First-principles data

With r2SCAN meta-GGA, we obtain for tetragonal MnCuScGe2 [I-4m2] (cell parameters taken from YCuMnGe2) a net magnetic moment μ of 0.75 μB/atom.

With OFR2, we obtain for cubic MgMnIn2F6 [Fm-3m] a net magnetic moment μ of 0.50 μB/atom.

Calculations on tetragonal CuAg2Fe [P4/mmm] with HSE06 hybrid DFT yield a net magnetic moment μ of 0.83 μB/atom.

Calculations on tetragonal Sn4CoFe [I422] with DFT-LDA yield a net magnetic moment μ of 0.13 μB/atom.